Calculated properties

Zr₄Co₂Cd₂In₃ (P2/m, No. 10), face: (1 0 0) by DFT (r2SCAN) -> surface energy of the lowest termination of (100) 0.92 J/m², work function of the lowest termination of (100) 4.00 eV
Hf₃Ta₂Ge₃ (P6₃/mcm, No. 193), face: (1 0 0) by DFT-PBEsol -> surface energy of the lowest termination of (100) 1.90 J/m², work function of the lowest termination of (100) 3.58 eV